Computed values

Calculations on the head-to-tail 90° domain wall on the (011) plane in Pca21 Hf0.5Zr0.5O2 (a twin that exchanges b and c, by the operation (-a,c,b), cations ordered in planes that alternate along a) with r2SCAN+rVV10 yield an average hafnium bond length within a domain of 2.144 Å, an average zirconium bond length within a domain of 2.159 Å, a l_av(Zr), domain wall of 2.184 Å, a l_av(Hf), domain wall of 2.144 Å, a mean bond length about Hf atoms at the energy maximum along the wall-migration path of 2.169 Å and a mean bond length about Zr atoms at the energy maximum along the wall-migration path of 2.191 Å.
Calculations on the breaking of the B-N bond in a cluster model of SiBN, B(OH)2-NHSiH3, on reaction with HF2⁻ in the aqueous phase (3 additional explicit water molecules, 1 M etchant, associative mechanism) with ωB97M-V/SMD//B3LYP-D4 (remark: this method missed its lab check) yield an electronic energy of the entrance-channel complex relative to the separated-reactant asymptote of -40.9 kJ mol⁻¹, an electronic energy of the first transition state (B–F bond formation with hydrogen transfer) with respect to the isolated reactants of 10.2 kJ mol⁻¹, a ΔE_el (separated reactants → INT1 adduct) of -18.0 kJ mol⁻¹, a second-step (2 H transfers) transition-state electronic energy relative to the reactants at infinite separation of 10.3 kJ mol⁻¹, a ΔE_el(separated reactants → adduct IM2) of -63.2 kJ mol⁻¹ and an electronic energy ΔE of the third TS (rupture of the B–N bond) measured from the isolated reactants of -41.9 kJ mol⁻¹.
With scalar-relativistic LDA, we obtain for a two-atom system of uncharged Sc and Ir in free space (lowest potential curve found, separated-atom asymptote set to zero) (remark: not checked against measurements) an interatomic potential energy U(r) at r = 0.3 Å of 9109.6 eV, an interatomic potential energy U(r) at r = 0.35 Å of 6095.5 eV, an interatomic potential energy U(r) at r = 0.4 Å of 4179.1 eV, an interatomic potential energy U(r) at r = 0.45 Å of 2931.5 eV, an interatomic potential energy U(r) at r = 0.5 Å of 2110.2 eV and an interatomic potential energy U(r) at r = 0.6 Å of 1162.8 eV.
With r²SCAN, we obtain for missing oxygen atom in amorphous In-Ga-Zn oxide with In, Ga and Zn in the atomic ratio 2:1:2 (161-atom cell, configuration 6) (remark: a learned potential made the glass; not checked against measurements; corrected for the glass's own relaxation) a long-range migration barrier from the lowest-energy site, charge state +2 of 1.60 eV.
Calculations on the B–B complex (B_C–B_Si) in 4H-SiC (4H polytype, charge -1, spin 1/2, on the hexagonal site of Si and the quasi-cubic site of C, about Cs symmetry, nucleus: Si with 4 C at 1.88 to 1.90 Å, 4.65 Å from the atom with the most spin, mean of 2 alike) with HSE (remark: the isotropic part lacks core polarization) yield an isotropic ²⁹Si hyperfine parameter A_iso of -22.1 MHz and a ²⁹Si dipolar hyperfine coupling T (A∥ = a_iso + 2T) of -3.87 MHz.
With PBEsol on r2SCAN geometries, we obtain for the model's only O atom bonded to two Ti and one Zr in the amorphous ZrO2 in a stack of amorphous ZrO2 sandwiched between TiN(001) electrodes with 5.2 additional O atoms/nm² (remark: atoms' shifts narrowly missed their lab check; one small model of the interface; the shift's zero is unsure by a few tenths of an eV) an initial-state O 1s binding-energy shift (relative to the mean line 3 to 5.5 Å from the metal in the amorphous ZrO2) of 0.17 eV.
Calculations on the reaction AlH2(N(CH3)3)* → AlH2* + N(CH3)3* on Al-terminated γ-TiAl(110) with rev-vdW-DF2 (remark: this method missed its lab check) yield a forward barrier E_a,fwd, referenced to the adsorbed reactant of 0.57 eV.
With a collision-limit estimate on ωB97M-V//PBE0-D3(BJ) with Lindemann falloff, we obtain for the gas-phase reaction AlH3 → AlH2 + H (remark: not checked against measurements) a log10(k_max / s⁻¹) at 300 °C in 100 Pa N2, with k_max an upper bound on the rate constant of -20.8.
Calculations on SiOCH3 adsorbed on Si-terminated HfSi(210) (axes b < c < a) with rev-vdW-DF2 yield a net QTAIM charge on the adsorbate of -0.45 e, a change in work function due to adsorption of one adsorbate per 1.07 nm² of -0.28 eV and a highest harmonic vibrational frequency of the adsorbate of 3025 cm⁻¹.
Calculations on CCC* + C* formation from the star isomer of C4* on the (0001) surface of ruthenium (star-C4: three bare carbon atoms around a fourth) with optB88-vdW//rev-vdW-DF2 (remark: not checked against measurements) yield a reaction energy relative to isolated adsorbed species, without coadsorbate interactions of -0.68 eV.
Calculations on B solute at the Σ9 (221)[1-10] STGB in fcc Ir (interstitially segregated, 4.51 solute atoms per square nanometre) with r²SCAN yield a minimum B-Ir distance of 2.11 Å, a net atomic charge of the B solute from Bader analysis of 0.36 e and an extra boundary-normal displacement of the grains compared with the clean boundary (positive = expansion) of 0.15 Å.
Calculations on the (100) surface of FeAl (Pm-3m) (17.0 Å slab, relaxed in the 1×1 cell, cut between atomic planes 1.42 Å apart, with Fe outermost on one side and Al on the other, on the side cut with Fe outermost, for the outermost Fe atom) with r²SCAN (remark: a lower, probably false magnetic state was set aside) yield a z − z_bulk (z along the outward surface normal) of -0.08 Å, a lateral displacement relative to the bulk-terminated position of 0.00 Å, a q_Bader of -0.95 e and a minimum Fe-Al distance of 2.442 Å.
With r²SCAN, we obtain for dissolved Ru in NiSi (Pnma) (rich limits set by the pure elements or spontaneous vacancies, ignoring other compounds) (remark: this method missed its lab check) an equilibrium activation energy Q for diffusion via Ni vacancies in the Ni-rich limit, measured from its lowest-energy site of 4.93 eV and an equilibrium activation energy for diffusion by the Ni vacancy mechanism, relative to its most stable site (Si-rich limit) of 3.98 eV.
With r2SCAN-D4/SMD//B3LYP-D4, we obtain for the reaction of aqueous H3PO4 with Ga(OH)2(H2O)-OSn(OH)3 (a model cluster for oxides of In, Ga, Zn or Sn, including IGZO and ITO) that breaks the Ga-O bond (3 additional explicit water molecules, 1 M etchant, pathway in which the metal first binds the incoming group) (remark: this method missed its lab check; the change with temperature is unreliable; rough, as its top isn't a saddle; the metal has fewer neighbors than in many solids, so may react far more easily than its film; the metal may hold too few waters; ωB97M-V's barriers on metals are below measured ones; forms with a further bridge, which can be much lower, were left out) a base-10 logarithm of the per-bond Eyring rate in s⁻¹ at 80 °C and an etchant concentration of 1 mol L⁻¹ of 6.9 and a base-10 logarithm of the per-bond Eyring rate in s⁻¹ at 160 °C and an etchant concentration of 1 mol L⁻¹ of 8.1.
With r²SCAN, we obtain for interstitial Fe in InAl7N8 (Cm) (an ordered alloy) a Q_Bader(Fe), q = +3 of 1.03 e, a Q_Bader(Fe), q = +2 of 0.71 e, a Q_Bader(Fe), q = +1 of 0.41 e and a Q_Bader(Fe), q = 0 of -0.19 e.
Calculations on O-site N in amorphous In-Ga mixed oxide ([In]:[Ga] = 1:5) (in place of an O atom that had three Ga nearest neighbors at 1.84, 1.90 and 1.98 Å) with DD-PBE0 (remark: a learned potential made the glass; not checked against measurements, and a related check on crystals missed; one site in one model; includes a lasting rearrangement of the glass) yield a charge-state transition level (+/-) under the CBM of 1.49 eV and a charge-state transition level (+/-) referenced to the VBM of 2.89 eV.
Calculations on a surface Mo atom (bonded to 10 Mo, and to Ru of the adsorbate; 0.1 Å above the adsorbate-free surface's top heavy atom) beside intact adsorbed (2,4-dimethylpentadienyl)(ethylcyclopentadienyl)ruthenium on clean Mo(110) (θ = 0.89 nm⁻²) with r2SCAN+rVV10 (remark: partly dissociated, with a bond stretched by over 18%) yield a shortest Mo–Mo bond of 2.66 Å, an upper end of the Mo–Mo bond-length range of 3.18 Å and a d(Mo–Ru_ads) of 3.17 Å.
Calculations on the Ge–Cr complex (Ge_Si–Cr_i) in c-Si (charge +1, spin 5/2, about C2v symmetry, nucleus: Si with 4 Si at 2.33 to 2.35 Å, 4.82 Å from the atom with the most spin, mean of 2 alike) with r2SCAN on HSE06 geometries yield an atomic spin population (Voronoi partitioning) of 0.012 electrons.
With HSE, we obtain for interstitial Ge in zinc-blende SiGe (F-43m) (an ordered alloy, charge +1, spin 1/2, about Cs symmetry, nucleus: Si with 2 Si at 2.44 Å and 4 Ge at 2.47 to 2.62 Å, part of the defect and with the most spin) (remark: this charge is never the stable one; the isotropic part lacks core polarization) a ²⁹Si principal hyperfine coupling constant (smallest in magnitude) of -72.5 MHz, an intermediate-magnitude principal value of the ²⁹Si hyperfine tensor of -72.7 MHz and a largest-magnitude principal component of A(²⁹Si) of -184 MHz.
With HSE06 + Boltzmann transport with a constant mean free path, we obtain for Ca5Hg3 (I4/mcm) (r2SCAN lattice parameters and atomic positions) (remark: not checked against measurements) a transverse ordinary magnetoresistance Δρ/ρ_0 (three-axis mean, B × mean free path = 100 T·nm) of 7.9 %, a transverse ordinary magnetoresistance Δρ/ρ_0 (three-axis mean, B × mean free path = 1000 T·nm) of 120 %, an orbital Δρ_∥/ρ_0 averaged over three axes at Bℓ = 100 T·nm of 3.5 % and an orbital Δρ_∥/ρ_0 averaged over three axes at Bℓ = 1000 T·nm of 33 %.
With r2SCAN on HSE06 geometries, we obtain for Na at the Hf position in monoclinic HfO2 (P21/c) (charge -2, spin 1/2, about C1 symmetry, nucleus: Hf with 7 O at 1.94 to 2.28 Å, 2.1 Å from the atom with the most spin) (remark: this charge is never the stable one) an atomic spin population (Voronoi partitioning) of -0.011 electrons.
With ωB97M-V/SMD//B3LYP-D4, we obtain for F⁻-mediated hydrolysis of the Si–O linkage in the SiO2 model compound Si(OSiH3)2(OH)-OSiH3 under aqueous conditions (3 additional explicit water molecules, 1 M etchant, associative mechanism) (remark: this method missed its lab check) an electronic energy of the entrance-channel complex relative to the separated-reactant asymptote of -51.8 kJ mol⁻¹, an electronic energy of the Si–O bond-forming first transition state with respect to the separated reactants of -20.0 kJ mol⁻¹, a ΔE_el (separated reactants → INT1 adduct) of -29.4 kJ mol⁻¹, a second-step (2 H transfers) transition-state electronic energy relative to the reactants at infinite separation of -2.2 kJ mol⁻¹, a ΔE_el(separated reactants → adduct IM2) of -21.6 kJ mol⁻¹ and a TS3 electronic energy (H transfer, vs. free reactants) of -22.0 kJ mol⁻¹.
With r2SCAN+rVV10, we obtain for N2O adsorbate on a hydroxylated TiO2(001) anatase surface with a terminal OH coverage of 4.7 per nm² (molecular adsorption, coverage 0.78 nm⁻²) (remark: the real surface's reconstruction is left out) a net atoms-in-molecules (Bader) charge on the adsorbate of 0.00 e and a shift in the local vacuum level above the surface upon adsorption of -0.05 eV.
With ωB97M-V/C-PCM//B3LYP-D4, we obtain for the reaction of aqueous H3PO4 with Ga(OH)2(H2O)-OZn(OH)(H2O)2 (a model cluster for oxides of In, Ga, Zn or Sn, including IGZO and ITO) that breaks the Ga-O bond (3 additional explicit water molecules, 1 M etchant, pathway in which the metal first binds the incoming group) (remark: this method missed its lab check; includes the metal's uptake of water; the metal may hold too few waters; forms with a further bridge, which can be much lower, were left out) a relative Gibbs energy of the pre-reactive complex (25 °C, separated reactants as zero) of -42.1 kJ mol⁻¹, a Gibbs free energy of the first transition state (Ga-O bond formation) relative to the separated reactants at 25 °C of -5.3 kJ mol⁻¹, a Gibbs free energy of the intermediate (bond intact, new non-water ligand on the metal) relative to the separated reactants at 25 °C of -46.0 kJ mol⁻¹, a ΔG(isolated reactants → transition state 2) for cleavage of the Ga–O bond at 25 °C of -7.6 kJ mol⁻¹ and a ΔG of the product complex vs. separated reactants (25 °C) of -39.5 kJ mol⁻¹.